Simulation summary

## VSn4S6Se4 (P3m1)
r2SCAN+D3(BJ) results
E_form: -0.6 eV atom⁻¹

## Hf4Ga2S (C2/m)
DFT (PBEsol) results
E_form: -0.8 eV atom⁻¹

## Zr4CN3 (Cmmm)
HSE06 hybrid DFT results
remark: doubtful: it includes the strain energy of another functional's geometry
E_form: -1.7 eV atom⁻¹

## USn (I41/amd)
HSE06 hybrid DFT results
remark: doubtful: it relaxed to a cell whose proportions differ from the given one's by over 8%
E_form: -0.5 eV atom⁻¹

## UNi5Si3 (P4/mmm)
rev-vdW-DF2 results
remark: doubtful: it includes the strain energy of another functional's geometry
E_form: -0.5 eV atom⁻¹

## ScCoBC (Pm), ordered, space group Pm, 33% unlike pairs
MACE-MPA-0 (machine-learned potential) results
E_form: -0.4 eV atom⁻¹

## PtPdLiGa (P4mm)
r2SCAN+SOC results
E_form: -0.6 eV atom⁻¹

## Ba4BiTe2I (I4/mmm)
LAK results
E_form: -1.8 eV atom⁻¹

## ZrPd2In (P4/mmm)
RPA@r2SCAN results
E_form: -0.7 eV atom⁻¹

## Mo4TiSTe9 (Cm)
rVV10 results
E_form: -0.3 eV atom⁻¹

## Mg2Y2Pt3 (R-3m)
OFR2 results
remark: doubtful: it includes the strain energy of another functional's geometry
E_form: -1.0 eV atom⁻¹

## CdSnGeO5 (C2/c)
r2SCAN meta-GGA results
E_form: -1.7 eV atom⁻¹